Calculated properties

Compound & Case & Functional & Remark & Result \\
\hline
subsurface interstitial H under the Al-terminated NiAl(100) surface & 1.5 H atoms/nm², most stable site up to 2.15 Å deep & BEEF-vdW on rescaled rev-vdW-DF2 geometries & the same calculation in rev-vdW-DF2 missed its lab check on pure metals; the clean slab may be magnetic & absorption energy of H relative to ½ H$_2$(g) (negative = exothermic) 0.98 eV \\
gaseous Cu(acac)(C2Me2) & name: (acetylacetonato)(2-butyne)copper & ωB97M-V//ωB97X-D3(BJ) & not checked against measurements; the double hybrid and the other functionals disagree & adiabatic IP 7.21 eV \\
ferroelectric orthorhombic hafnium(IV) oxide & zirconium–oxygen complex (Zr$_{\mathrm{Hf}}$–O$_{\mathrm{i}}$), charge -1, spin 1/2, about C1 symmetry, nucleus: Zr with 8 O at 2.05 to 2.32 Å, part of the defect, 4.3 Å from the atom with the most spin & DFT-HSE06 & this charge is never the stable one; the electron may be partly the host's own & quadrupolar coupling constant of ⁹¹Zr -20.2 MHz; asymmetry parameter η 0.21; site spin magnetisation (Voronoi-cell integration) 0.020 electrons; s-projected spin magnetization within the atom's PAW sphere 0.002 electrons; p-orbital spin population in the atom's PAW sphere 0.002 electrons; N$_d$↑ − N$_d$↓ in the atom's PAW sphere 0.012 electrons \\
amorphous InZnO_x (In/Zn = 2/1) & O atom (bonded to 2 In and 2 Zn at 2.00 to 2.19 Å), defect-free, melt-quenched sample 4 & r²SCAN with semicore states & such values missed their lab check; a learned potential made the glass; the sign means little, as η is near 1 & nuclear quadrupole coupling constant C_Q of ¹⁷O -2.36 MHz \\
decomposition of surface-bound H$_2$O$_2$ to surface-bound OOH and H on Mo(110) with 4.5 coadsorbed N(CH$_3$)$_2$ per nm² & slab cell with a surface area of 1.12 nm² & RPBE//rev-vdW-DF2 & not checked against measurements & ΔE$_{rxn}$ (species adsorbed separately) 0.28 eV \\
initially unpassivated tungsten (100) surface with fluorine adsorbed to an areal density of 2.5 atoms/nm² & 0.80 nm² slab cell & r²SCAN+rVV10 & r2SCAN+rVV10's magnetism here may be an artefact & total number of ruptured back bonds in the cell 0 \\
amorphous In-Ga-Zn oxide (In:Ga:Zn = 3:1:1) & In atom (bonded to 5 O; to 6 O without the defect; 2.79 Å from the defect) at an O vacancy (charge 0; the missing O was bonded to 4 In; nearest metals In at 1.8 Å, In at 1.9 Å, In at 2.3 Å, In at 2.8 Å and Zn at 3.8 Å) & DFT-r2SCAN & such values missed their lab check, which had only other elements; a learned potential made the glass; the structure isn't a minimum in HSE06; includes a lasting rearrangement of the glass & indium-115 quadrupolar coupling C_Q 361 MHz; electric field gradient asymmetry parameter 0.47 \\
acid dissociation equilibrium [Au(C$_3$H$_4$N$_2$)(H$_2$O)$_3$]³⁺ ⇌ [Au(C$_3$H$_4$N$_2$)(OH)(H$_2$O)$_2$]²⁺ + H⁺ in water & ligand, in any protonation state: pyrazole & r²SCAN-D4/SMD//B3LYP-D4 with 12 explicit outer waters & the same calculation in ωB97M-V/SMD missed its lab check; the method's mean absolute error on like measurements is 2.6 log units & ionisation constant pKa at 25 °C -3.7 \\
product adduct in the gas-phase ligand-exchange reaction of TaH(CH$_3$O)$_4$ with AlH$_3$ to give TaH$_2$(CH$_3$O)$_3$ and AlH$_2$(CH$_3$O) & 2S+1 = 1 & ωB97X-D3(BJ) & - & d(Ta–O) for the bond broken by the reaction 2.16 angstrom; Ta-O MBO (bond broken on reaction) 0.46; d(Al–H) for the bond broken by the reaction 3.21 angstrom; Al-H MBO (bond broken on reaction) 0.00; separation of the tantalum and hydrogen atoms between which the reaction forms a bond 1.78 angstrom; MBO of the Ta–H bond that forms in the reaction 0.98 \\
amorphous InZnO_x (In/Zn = 1/3) & O atom (bonded to 2 In and 2 Zn; 2.79 Å from the defect) at interstitial H (charge -1; as a hydroxyl; nearest metals Zn at 2.4 Å, Zn at 2.7 Å, Zn at 2.7 Å, In at 2.8 Å and In at 2.9 Å) & DFT-r2SCAN & not checked against measurements; a learned potential made the glass; it may ionize in a larger cell; metals trap two of the electrons, and in HSE06 such forms are almost never as stable as charge +1; includes a lasting rearrangement of the glass; without the cell's charged background, about 0.2 eV higher per unit of positive charge; with the core hole its sign may differ & O 1s binding energy shift without final-state effects, relative to the O average in the defect-free film -0.09 eV; initial-state O 1s core-level shift (CLS) from the same atom's binding energy in the pristine structure -0.03 eV \\
bixbyite dysprosium sesquioxide & bismuth atom occupying a dysprosium lattice site (Bi$_{\mathrm{Dy}}$), Wyckoff 8a site, 6-fold coordinated by O, mean neighbour distance 2.28 Å & G₀W₀@r²SCAN + r²SCAN relaxation energies & spin-orbit coupling matters here, and is left out; the host's gap may be too narrow; not converged with the cell's size; not checked against measurements; 4f levels left out & trap level E$_t$ − E$_v$ (0/+2) 1.77 eV; trap level E$_t$ − E$_v$ (−2/0) 4.88 eV \\
single Ti adatom on Cu(110) with both in-plane lattice constants reduced by 3% & - & r²SCAN+rVV10 & the adatom is metastable, as it's lower once it enters or rearranges the surface & d$_{min}$(adatom–Cu) at the lowest-energy adsorption site 2.52 angstrom; h$_{ad}$ at the global-minimum site (zero at the clean surface's outermost atom) 1.32 angstrom; Bader charge at the preferred adsorption site 1.05 e; absolute value of the Hirshfeld-projected spin moment on the adatom, most stable site 1.56 μB \\